| compound | space group | system | method | remark | result |
|---|---|---|---|---|---|
| p(2×2)-reconstructed Si(100) (initially bare, buckled dimers) after an uptake of 10.2 Cl atoms nm⁻² | - | one impact of a neutral 35 eV Ar atom, θ$_i$ = 0°, aim point 0.1 Å off the centre of the largest gap between the top atoms, impact parameters 0.29 Å to Cl (1.1 Å below the top) and 0.60 Å to Si (3.0 Å below the top), T = 0 K | r2SCAN | not checked against measurements; one trajectory, not a mean | post-impact energy of the relaxed slab and all species leaving it, kinetic energy excluded, with respect to the original slab and the isolated projectile 5.83 eV |
| amorphous HfO2 with 6.7 F per nm² | - | Cl atom (bonded to Hf; one of 3 alike) of intact adsorbed HfCl4, coverage 0.84 per nm² | r2SCAN ΔSCF on r2SCAN+rVV10 geometries | not checked against measurements; one small patch, and a learned potential made the glass; the surface is metastable, as it has a lower form; a bond of the surface opens | Cl 2p3/2 core-level shift (CLS) from the line of Cl bound to Hf in gas-phase HfCl$_4$ -2.05 eV; initial-state component of the Cl 2p3/2 binding energy shift with respect to Cl bound to Hf in gaseous HfCl$_4$ -1.14 eV; electronic relaxation part of the chlorine 2p3/2 XPS shift, referenced to Cl attached to Hf in HfCl$_4$ vapour -0.91 eV |
| parallel-oriented AlSe-on-ZrS$_2$ heterobilayer (GaSe-type AlSe), AbC-AbbA | - | stacking order: bottom → top, anions: uppercase, in-plane lattices: strained to match | rev-vdW-DF2 with spin-orbit coupling | not checked against measurements | valence band maximum with respect to the top-side vacuum level, at 0.24 of the Γ→K distance -6.005 eV; wavefunction weight on layer 1 from the bottom at the valence band edge E$_v$ 16 %; wavefunction weight on layer 2 from the bottom at the valence band edge E$_v$ 84 %; conduction band minimum at M relative to the top vacuum level -5.326 eV; layer-projected weight of the conduction band minimum (CBM) on layer 1 from the bottom 99 %; layer-projected weight of the conduction band minimum (CBM) on layer 2 from the bottom 1 % |
| Mo(110) with no preadsorbed species | - | band of the C-C stretch of C bonded to three C and Mo (mixed with the bend of CH bonded to two C and three Mo; one mode per cell) at the reacting site after the step Pt(MeCp)Me3 → Pt(MeCp)Me2* + Me*, in-plane cell area of 1.1 nm² | r2SCAN+rVV10 | not checked against measurements; other bonds also changed, which the equation doesn't show; the product may have lower forms | out-of-plane IR intensity per cell 0.3 km/mol |
| H$_3$PO$_4$-promoted cleavage of the Si-O bond of Si(OH)$_3$-OPO(OH)$_2$ by water in aqueous solution (cluster model of phosphosilicate glass) | - | associative pathway, 3 additional explicit waters, etchant concentration 1 mol/L | PBE0-D3(BJ)/SMD//B3LYP-D4 | this method missed its lab check | activation free energy at 25 °C (largest rise from the reactants or any earlier minimum) 57.1 kJ/mol; log10 k (Eyring, per bond, k in s⁻¹, 25 °C, 1 M etchant) 2.8 |
| Pca21 HfO$_2$ with S replacing 1.56% of the anions | - | supercell of Hf$_{32}$O$_{63}$S, σ$_{ij}$ = 0 for all components | r2SCAN+rVV10 | - | average effective coordination number of Hf 6.7; mean bond length of hafnium atoms 2.137 Å; average effective coordination number of O 3.4; mean bond length of oxygen atoms 2.134 Å; average effective coordination number of S 3.2; mean bond length of sulfur atoms 2.417 Å |
| reactant complex of the gas-phase abstraction Ru(cymene)(chd) + CH3 → Ru(cyclo[C(CH(CH2)(CH3))CHCHC(CH3)CHCH])(chd) + CH4 | - | doublet; chd: 1,3-cyclohexadiene, cymene: p-cymene | ωB97X-D3(BJ) | - | S − S(separated reactants) at 298 K and 1 bar -101.7 J/(mol K); overall charge on the first reactant's atoms by Hirshfeld (stockholder) partitioning 0.00 e; α minus β electron population on the first reactant's atoms 0.02 |
| cubic rhodium | Fm$\bar{3}$m | kink in the close-packed type-B ledge, whose riser is a triangular microfacet, on the (111) surface, calculated on vicinal (17 19 9) with 7.7 Å wide terraces and a kink–kink distance of 12.0 Å, no reconstruction | LDA on rescaled PBEsol geometries | the same calculation in r2SCAN+rVV10 missed its lab check | energy cost of forming a single kink 300 meV; inverse linear density of thermal kinks estimated at 25 °C with no kink–kink interaction 16000 nm; inverse linear density of thermal kinks estimated at 200 °C with no kink–kink interaction 210 nm; inverse linear density of thermal kinks estimated at 400 °C with no kink–kink interaction 24 nm |
| bare (110)-oriented NiAl surface | - | ordered monolayer of the thiol C11H24OS (R-SH → RS* + ½ H2, R = 11-hydroxyundecyl), coverage 4.33 molecules nm⁻², 1 per surface cell | rev-vdW-DF2 | this kind of calculation missed its lab check; such tilts were far too large | tilt angle of the tails relative to the surface normal 44 ° |
| bilayer of H-WSTe (Te-W-S from the bottom) on H-WSTe (S-W-Te from the bottom) in AbA CbC stacking | - | anion positions in capital letters, lowest atomic plane first | r2SCAN+rVV10 | not checked against measurements | zone-center VBM energy with the top-side vacuum level set to zero -5.879 eV; wavefunction weight on layer 1 from the bottom at the valence band edge E$_v$ 50 %; wavefunction weight on layer 2 from the bottom at the valence band edge E$_v$ 50 %; conduction-band minimum (CBM) located 0.59 of the way from Γ to K, measured from the upper-surface vacuum level -4.642 eV; layer-projected weight of the conduction band minimum (CBM) on layer 1 from the bottom 50 %; layer-projected weight of the conduction band minimum (CBM) on layer 2 from the bottom 50 % |
| a-GeS$_2$ | - | reaction Ge-S + H2S → Ge-SH + H-S of one molecule with one Ge-S bond, one bond chosen for product stability, 2.42 Å long, coordination 2 S at the attacked Ge and 2 Ge at the leaving S, angle at that S 89° | r2SCAN on r2SCAN+rVV10 geometries | barely checked against measurements; a learned potential made the glass; probably about 0.2 eV too low, to judge by coupled cluster on molecules; leaves out any barrier to the bond's final parting | energy of the activated complex relative to the free gas and the bare glass 1.15 eV; activation energy relative to the molecule's lowest-energy state next to the bond 0.45 eV |
| alpha-alumina | R$\bar{3}$c | substitutional F on the O site paired with substitutional F on the O site (F$_\text{O}$–F$_\text{O}$), charge -1, spin 1/2, about C1 symmetry, nucleus: O with 3 Al at 1.82 to 1.89 Å, 2.45 Å from the atom with the most spin | HSE06 | this charge is never the stable one | ¹⁷O A-tensor eigenvalue of smallest magnitude -71.3 MHz; intermediate-magnitude principal value of the ¹⁷O hyperfine tensor -71.5 MHz; ¹⁷O HFC principal value A$_{ii}$ (greatest in magnitude) -89.9 MHz; core-polarisation term of the isotropic ¹⁷O HFCC 3.62 MHz |
| amorphous In-Ga-Zn oxide (In:Ga:Zn = 1:2:1) | - | O atom (bonded to 2 In, 1 Ga and 1 Zn; 2.50 Å from the defect) at interstitial H (charge +1; as a hydroxyl; nearest metals Ga at 2.4 Å, Ga at 2.8 Å, Ga at 2.8 Å, Zn at 2.8 Å and Ga at 2.9 Å) | LAK on r2SCAN geometries | such values missed their lab check; a learned potential made the glass; includes a lasting rearrangement of the glass | ¹⁷O QCC (C_Q) 3.54 MHz |
| beta-silicon nitride | P6$_3$/m | substitutional Al on the Si site paired with substitutional Al on the Si site (Al$_\text{Si}$–Al$_\text{Si}$), charge -1, spin 1/2, about Cs symmetry, nucleus: N with 1 Si at 1.73 Å and 2 Al at 1.87 Å, with the most spin | HSE06 | - | p contribution to the site's PAW-sphere spin magnetisation 0.497 electrons |
| an extra Sn atom in amorphous TaB2 | - | relaxed from the largest voids, mean over sites | r2SCAN | a learned potential made the glass | Q$_B$(Sn) at the TS of the lowest-E$_a$ hop 0.25 e; V$_{Bader}$(Sn) at the lowest-barrier saddle point 16.9 Å^3; magnetic moment of Sn at the saddle point of the jump with the lowest migration barrier 0 μB; d$_{min}$(Sn–X), X = any atom, at the lowest-energy-barrier saddle point 2.17 Å |
| VOCl$_3$ + SiH$_2$Cl$_2$ → VO(SiHCl$_2$)Cl$_2$ + HCl (silylation, gas phase) | - | - | transition-state theory with Eckart tunneling on PW6B95-D3(BJ)//ωB97X-D3(BJ) | not checked against measurements | log₁₀ of the second-order rate constant (cm³ molecule⁻¹ s⁻¹) in the infinite-pressure limit at 100 °C -35.9; log₁₀ of the second-order rate constant (cm³ molecule⁻¹ s⁻¹) in the infinite-pressure limit at 200 °C -31.4; log₁₀ of the second-order rate constant (cm³ molecule⁻¹ s⁻¹) in the infinite-pressure limit at 300 °C -28.4; log₁₀ of the second-order rate constant (cm³ molecule⁻¹ s⁻¹) in the infinite-pressure limit at 400 °C -26.2 |